Calculated properties

acetic acid-assisted cleavage of the Si-Si bond in the Si model cluster Si(SiH3)2(OH)-SiH3 by HF in water, explicit solvation by 3 extra waters, 1 molar etchant in preassociated form, associative channel; ωB97M-V/SMD//B3LYP-D4 (remark: this method missed its lab check); Gibbs free energy of activation ΔG‡ at 25 °C for the greatest climb from the reactants or any previously reached minimum: 86.7 kJ mol⁻¹; decadic logarithm of the Eyring–Polanyi rate per bond in s⁻¹ at 25 °C with the pre-formed etchant complex at 1 mol dm⁻³: -2.4
Si-I, H interstitial neighboring substitutional Ge, charge 0, spin 1/2, about C3v symmetry, nucleus: Si with 4 Si at 2.36 Å, 4.46 Å from the atom with the most spin, mean of 3 alike; HSE (remark: this charge is never the stable one; probably depends on the cell's size; the isotropic part lacks core polarization); ²⁹Si isotropic hyperfine coupling constant: -8.69 MHz; ²⁹Si dipolar hyperfine coupling T (A∥ = a_iso + 2T): -0.26 MHz
otherwise H-covered Si(001)-2×1, reaction H2O(g) → OH* + H* (dissociative adsorption) at the two atoms of one dimer (bare Ge and bare Ge), 2.36 nm² cell; r2SCAN+rVV10 (remark: this method missed its lab check on barriers); ΔE‡ (from the adsorbed state): 0.66 eV; apparent activation energy (TS relative to the separated reactants): 0.03 eV; reverse activation energy: 1.55 eV
Mg3Pd (P6_3cm), r2SCAN lattice parameters and atomic positions; GGA-PBEsol; areal ballistic conductance for transport normal to the (0001) plane: 0.635 ×10¹⁵ S/m²; areal ballistic conductance for transport normal to the (10-10) plane: 0.583 ×10¹⁵ S/m²; areal ballistic conductance for transport normal to the (11-20) plane: 0.599 ×10¹⁵ S/m²; areal ballistic conductance for transport normal to the (10-11) plane: 0.627 ×10¹⁵ S/m²
N_Nb in NbSi2(10-12) (Si-terminated, site depth 4.1 Å), off-site relaxation of N; BEEF-vdW on rescaled rev-vdW-DF2 geometries (remark: the same calculation in rev-vdW-DF2 missed its lab check on pure metals); N-on-Nb defect formation energy E_f (chemical potentials: gas-phase NH3 − 3/2 H2 for N, elemental solid for Nb): 5.28 eV
ZnInGaO4 (R3m), Na on the In site, ordered cell, q = -2, no phonon-electron scattering, n_def = 1e20 cm⁻³, isotropic average; HSE06 (partly with r2SCAN force constants) + T-matrix and Boltzmann transport (remark: the same calculation in r2SCAN missed its lab check on dopants that give free carriers; the defect's scattering is probably a little low; the change in the bonds probably reaches beyond the atoms calculated; the real, disordered material conducts heat much less well); κ_ph at 300 K for a 20 nm phonon-boundary scattering length: 5.23 W/(m·K); κ_ph at 300 K for a 100 nm phonon-boundary scattering length: 9.06 W/(m·K); κ_ph at 300 K for a 1000 nm phonon-boundary scattering length: 15.2 W/(m·K)
single Al impurity in carbon-doped silicon oxide (SiCOH) with 25% CH2 bridging, ground-state site in each structural model, averaged over models; HSE06 on r2SCAN geometries (remark: not checked against measurements; the glass is a bond-switching model); (+3/+1) transition level above the valence band: 0.85 eV; (+1/0) donor level above the valence band: 4.53 eV
reaction of TaBr5 with SiH2Cl2 to form Ta(SiHCl2)Br4 and HBr in the gas phase; transition-state theory with Eckart tunneling on ωB97M-V//ωB97X-D3(BJ) (remark: not checked against measurements); base-10 logarithm of the high-pressure-limit probability of reaction per collision at 100 °C: -24.9; base-10 logarithm of the high-pressure-limit probability of reaction per collision at 200 °C: -20.7; base-10 logarithm of the high-pressure-limit probability of reaction per collision at 300 °C: -18.0; base-10 logarithm of the high-pressure-limit probability of reaction per collision at 400 °C: -16.1
Zr3Cu4Si6 (I4/mmm), r2SCAN lattice parameters and atomic positions; r²SCAN; product of bulk resistivity and electron mean free path for current along a, with constant mean free path: 19.0 ×10⁻¹⁶ Ω m²; product of bulk resistivity and electron mean free path for current along c, with constant mean free path: 52.2 ×10⁻¹⁶ Ω m²; ρλ product (constant mean free path, from the direction-averaged conductivity): 24.1 ×10⁻¹⁶ Ω m²
the gas-phase dissociative ionization e⁻ + tBuNHNH2 → CH3C(CH2)(CH3)NHNH2⁺ (rearranged) + H + 2 e⁻, parent molecule: tert-butylhydrazine; B2GP-PLYP-D3(BJ)//ωB97X-D3(BJ) (remark: this method's mean absolute error is over its lab check's limit); thermodynamic energy threshold E_thr at 0 K: 8.89 eV
ZrO2:Mg,Nb (3.12 and 6.25 cat%, respectively) in the monoclinic P21/c phase, fully relaxed, single Zr29Nb2MgO64 SQS; r2SCAN+rVV10; mean net Bader charge of Nb: 2.88 e; mean net Bader charge of Zr: 2.68 e; mean net Bader charge of Mg: 1.78 e; mean net Bader charge of O: -1.33 e
Si dangling bond (two O neighbors and one Si neighbor) near the interface between SiO2 and Si0.75Ge0.25(110) pseudomorphically strained to Si, 1.4 Å into the amorphous SiO2 from interface 1, total charge 0, reaction: Si• + HF → Si-F + H; HISS (remark: one path at one site in one model; not checked against measurements); initial-state energy relative to the isolated neutral dangling bond and gas-phase HF: 0.38 eV; energy of the transition state with respect to the neutral dangling bond plus free HF: 1.33 eV; relative energy of the final state (zero: separated neutral dangling bond and HF gas molecule): -0.68 eV; reaction energy referenced to isolated reactants, with the products fully separated: -0.73 eV
gas-phase dissociative electron attachment e⁻ + Ni(CO)(PMe3) → Ni(CO)⁻ + PMe3; B2GP-PLYP-D3(BJ)//ωB97X-D3(BJ) (remark: not checked against measurements); thermodynamic energy threshold E_thr at 0 K: 1.50 eV
amorphous HfO2 with 6.7 OH per nm², reaction BuCCH → C6H9* + H* (by C-H scission; BuCCH = 1-hexyne), 1.19 nm² cell, gas at 10 Pa; transition-state theory on r2SCAN+rVV10 (remark: this method missed its lab check on sticking probabilities; one patch of a glass that a learned potential made; the product can fall back, so it assumes a further step that takes 1 s; with estimated vibrations); lg(r_net / s⁻¹) per site, competing pathways excluded, T = 150 °C: -12.1; lg(r_net / s⁻¹) per site, competing pathways excluded, T = 250 °C: -12.7; lg(r_net / s⁻¹) per site, competing pathways excluded, T = 350 °C: -13.0; lg(r_net / s⁻¹) per site, competing pathways excluded, T = 450 °C: -13.3
La,Ce-codoped polar orthorhombic (Pca2_1) HfO2 with La on 6.25% and Ce on 3.12% of the cation sites and compensating vacancies on 1.56% of the O sites, cell relaxed to zero stress, single Hf29La2CeO63 SQS, all units switched together via the tetragonal structure; HSE06 on r2SCAN+rVV10 geometries (remark: the tetragonal structure is distorted); theoretical E_g (at the transition state): 4.2 eV
aqueous [In(H2PO4)(H2O)5]²⁺ ion, octahedral, singlet, ligand bound by 1 phosphoryl O, protonated at phosphoryl O ×2; ligand, in any protonation state: phosphate; ωB97M-V/SMD//B3LYP-D4 with no outer waters; In partial atomic charge (IAO): 1.71 e; q_IAO(H2PO4 ligand): -0.60 e; mean IAO charge of the aqua ligands: 0.18 e; most positive H atomic charge (IAO): 0.449 e
gaseous SbH2(NCO)⁺, doublet, cation of: dihydrido(isocyanato)antimony; ωB97X-D3(BJ); zero-point energy E_ZP: 0.738 eV; lowest vibrational frequency in the harmonic approximation: 86 cm^-1; highest normal-mode frequency (harmonic): 2351 cm^-1
gas-phase reaction Ru(hfac)3 + H2O → Ru(OH)(hfac)2 + Hhfac, hfac: hexafluoroacetylacetonato; PBE0-D3(BJ) (remark: not checked against measurements); reaction enthalpy ΔH_r at T = 298 K: 141.2 kJ mol⁻¹; ΔS(298 K, 1 bar) for the reaction: 63 J/(mol K)
gas-phase dissociation Ta(NtBu)Cl⁺ → TaCl + NtBu⁺ (rearranged); ωB97M-V//ωB97X-D3(BJ) (remark: not checked against measurements; includes a large, rough spin-orbit shift; a ground state's spin is unsure); dissociation energy (T = 0 K): 4.79 eV
product complex of the gas-phase ligand exchange Pt(acac)2 + AlCl3 → Pt(acac)Cl + Al(acac)Cl2, singlet; acac: acetylacetonate; ωB97M-V//ωB97X-D3(BJ) (remark: not checked against measurements); enthalpy relative to the separated reactants at 298 K: -179.2 kJ mol⁻¹
Si in place of one Cu atom 4.1 Å below the Cu(111) surface; BEEF-vdW on rescaled rev-vdW-DF2 geometries (remark: the same calculation in rev-vdW-DF2 missed its lab check on pure metals); Si_Cu defect formation energy with chemical potentials from solid Si and solid Cu: -0.19 eV
AlMe2Cl adsorbed on bare GaSb(110), coverage 0.63 per nm², intact; RPBE-D3//r2SCAN+rVV10 (remark: the same calculation in r2SCAN+rVV10 missed its lab check; counts from the monomer, though the vapour can be largely dimers); adsorbate binding energy E_b (more negative = stronger binding): -1.14 eV
WO2Cl2(a) + SiH3(a) → WO2Cl(a) + SiH3Cl(a) on a W(110) surface; harmonic transition-state theory on RPBE//rev-vdW-DF2 (remark: a pose with a barely broken bond is lower); log10 of the forward rate constant in s⁻¹ at 200 °C, per site at unit coverages: 3.0; log10 of the forward rate constant in s⁻¹ at 300 °C, per site at unit coverages: 4.8; log10 of the forward rate constant in s⁻¹ at 400 °C, per site at unit coverages: 6.0
polar orthorhombic (Pca21) ZrO2 with Sm on 6.25% of the cation sites and compensating vacancies on 1.56% of the O sites, stress-free, one quasi-random Zr30Sm2O63 cell; r²SCAN (remark: not checked against measurements; 4f levels left out); theoretical E_g (counting any defect levels): 3.8 eV